Calculated properties

hydroxylated α-cristobalite SiO2(101) (single silanols, 4.9 OH/nm²), band of the O-H stretch of hydrogen-bonded OH bonded to Si (one mode per cell) at the reacting site before the step O-MoOCl3* + H → O-MoOCl2* + HCl (earlier: MoOCl4 binds at O-H and loses Cl as HCl), slab model with a cell area of 1.6 nm²; rev-vdW-DF2 (remark: such values missed their lab check in r2SCAN+rVV10); harmonic wavenumber 3520 cm-1